Computed values

We ran PBEsol on BiMgBaF in No. 129 (remark: doubtful) and found that its static dielectric constant ε0 is 17.9.
We ran PBEsol on ZrCs2Br5Cl in No. 8 and found that its static dielectric constant ε0 is 8.8.
We ran PBEsol on AlInMgTe4 in No. 82 (under uniaxial strain of -2% in the [100] direction) and found that its static dielectric constant ε0 is 11.3.
When ramsdellite TiO2 in No. 62 (+2.4% (100) biaxial strain, out-of-plane dimension fixed) is calculated with r2SCAN, the static dielectric constant ε0 is 118.4. Experiment gives unstrained TiO2 (rutile, P42/mnm) a static permittivity of 100 (298 K).